Computed values

Mg2Co3O5 [P-1] | r²SCAN+U | theoretical density: 5.31 g/cm³ | energy above the lowest-energy combination of other phases: 4 meV per atom